Computed values

| formula | space group | system | theory | remark | result |
|---|---|---|---|---|---|
| trigonal MgHg3SO3 | P3m1, trigonal | - | MACE-MPA-0 (machine-learned potential) | - | highest Gamma-point phonon wavenumber of the calculated cell 517.7 cm-1 |
| platinum diselenide | - | isolated sheet | GFN1-xTB (tight binding) | - | highest Gamma-point phonon wavenumber of the calculated cell 218.4 cm-1 |
| monoclinic CoTaNbO6 | Cm, monoclinic | - | MACE-MPA-0 (machine-learned potential) | - | highest Gamma-point phonon wavenumber of the calculated cell 836.4 cm-1 |
| orthorhombic ordered YSc0.5AlIn1.5N4 | Cmm2, orthorhombic | - | DFT-PBE | - | highest Gamma-point phonon wavenumber of the calculated cell 668.0 cm-1 |
| tetragonal SnPbSe2 | P4/mmm, tetragonal | - | AM05 | - | highest Gamma-point phonon wavenumber of the calculated cell 98.60 cm-1 |
| Al2PSb | Cm | - | DFT-PBEsol | - | highest Gamma-point phonon wavenumber of the calculated cell 413.7 cm-1 |
| ordered Mo0.5W0.5Te2 | - | isolated sheet | PET-OMat-S (machine-learned potential) | - | highest Gamma-point phonon wavenumber of the calculated cell 281.3 cm-1 |
| tetragonal Cs2AgInBr5Cl | I4mm, tetragonal | - | DFT-PBEsol | - | highest Gamma-point phonon wavenumber of the calculated cell 223.4 cm-1 |
| rhombohedral sodium niobate | R3c, rhombohedral | - | DFT-PBEsol | - | highest Gamma-point phonon wavenumber of the calculated cell 904.3 cm-1 |
| Sb4SeSTe4 | Pm | - | DFT-r2SCAN | - | highest Gamma-point phonon wavenumber of the calculated cell 265.9 cm-1; excess enthalpy over a mechanical mixture of P21/m Sb2SeTe2 and P21/m Sb2STe2 0.585 meV atom⁻¹ |
| rhombohedral Cu3TaSe3S | R3m, rhombohedral | - | DFT-PBEsol | - | highest Gamma-point phonon wavenumber of the calculated cell 401.6 cm-1; excess enthalpy over a mechanical mixture of P-43m Cu3TaSe4 and P-43m Cu3TaS4 -2.924 meV atom⁻¹ |
| monoclinic ordered ZnSn0.75Ge0.25O3 | Cm, monoclinic | - | MACE-MPA-0 (machine-learned potential) | - | highest Gamma-point phonon wavenumber of the calculated cell 821.5 cm-1 |
| ordered SbTa0.5Nb0.5S4 | - | isolated sheet | PET-MAD-S 1.6 (machine-learned potential) | - | highest Gamma-point phonon wavenumber of the calculated cell 345.4 cm-1 |
| monoclinic antimony phosphide | P2_1, monoclinic | - | PET-MAD-S 1.6+D3(BJ) (machine-learned potential) | doubtful: it relaxed to a cell whose proportions differ from the given one's by over 8% | highest Gamma-point phonon wavenumber of the calculated cell 306.8 cm-1 |
| TaSbNbAsO10 | Amm2 | - | MACE-MPA-0 (machine-learned potential) | - | highest Gamma-point phonon wavenumber of the calculated cell 915.4 cm-1 |
| Cs4Sb3As2P | Cm | - | PET-OMat-S (machine-learned potential) | - | highest Gamma-point phonon wavenumber of the calculated cell 384.5 cm-1; excess enthalpy over a mechanical mixture of Cm Cs4Sb3P3 and Cm Cs4Sb3As3 -2.203 meV atom⁻¹ |
| rhombohedral K4HgAsP | R3m, rhombohedral | - | DFT-r2SCAN | - | highest Gamma-point phonon wavenumber of the calculated cell 326.4 cm-1; excess enthalpy over a mechanical mixture of R-3m K4HgAs2 and R-3m K4HgP2 0.927 meV atom⁻¹ |
| ZrTiSnSiO8 | I-4m2 | - | rigid-ion Morse (force field) | - | highest Gamma-point phonon wavenumber of the calculated cell 1057 cm-1 |
| tetragonal cadmium diphosphide | I4_122, tetragonal | - | DFT-PBEsol | - | highest Gamma-point phonon wavenumber of the calculated cell 445.4 cm-1 |
| tetragonal ordered In0.5Ga0.5N | P-4m2, tetragonal | - | GFN1-xTB (tight binding) | - | highest Gamma-point phonon wavenumber of the calculated cell 444.5 cm-1; excess enthalpy over a mechanical mixture of F-43m InN and F-43m GaN -63.31 meV atom⁻¹ |
| orthorhombic CaPbZr2O6 | Pmm2, orthorhombic | - | DFT-PBEsol | - | highest Gamma-point phonon wavenumber of the calculated cell 752.5 cm-1 |
| tetragonal Cs2SnBrClI4 | I4mm, tetragonal | - | DFT-r2SCAN | - | highest Gamma-point phonon wavenumber of the calculated cell 259.6 cm-1; excess enthalpy over a mechanical mixture of I4/mmm Cs2SnBr2I4 and I4/mmm Cs2SnCl2I4 0.064 meV atom⁻¹ |
| Al2ScGaN4 | Cm | - | DFT-r2SCAN | - | highest Gamma-point phonon wavenumber of the calculated cell 734.2 cm-1 |
| cubic cadmium sulfide | F-43m, cubic | - | PBEsol+D3(BJ) | - | highest Gamma-point phonon wavenumber of the calculated cell 299.4 cm-1 |